First-principles data

compound  space group  theory  remark  calculated band gap [eV]  lab value
BaSnTe2  P21/c  HSE06  -  1.88  -
BaFe3Sn6  Cmcm  r²SCAN  -  0.00  -
SrCd2F6  P-31m  HSE06  -  6.16  -
PdGeSeS2  C2/m  HSE06  -  2.04  -
RaUSi2O8  Cmcm  HSE06  -  4.61  -
Ac3Ni2MnO9  P-3m1  HSE06  -  0.00  -
Ca6As2ON  P4/mmm  r²SCAN  -  0.00  -
LaVN3  P1  HSE06  -  1.62  -
Rb2TlCu2Cl6  P-1  r²SCAN+U+rVV10  -  0.00  -
Dy2Hf2Mo7O28  C2/c  r²SCAN  4f levels left out  3.63  -
GdYb2VO6  C2/m  HSE06  -  0.64  -
C8H9N3O3  P21  HSE06  -  2.65  -
La5AsTe5  C2/m  HSE06  -  0.00  -
Rb2Li2PuSe4  C2/m  HSE06  -  1.41  -
TiS2  I4/m  HSE06  -  0.99  TiS2 (1T, P-3m1): band gap = 0.17 eV
LiCoSe2  P-3m1  HSE06  -  1.10  -
Li3MnTeO6  C2  HSE06  -  3.58  -
CuInCrS4  Imma  HSE06  -  0.00  -
LaCrRuO6  P-1  HSE06  -  2.21  -
Sc2CoPt  Fm-3m  r²SCAN  -  0.00  -
Au4ZnSn  P2/m  HSE06  -  0.00  -
Rb2PrHoO4  P2/m  HSE06  4f levels left out  4.70  -
C18H17FN2O  P-1  HSE06  -  3.50  -
lithium zinc silicate  Pmn21  HSE06  -  5.88  -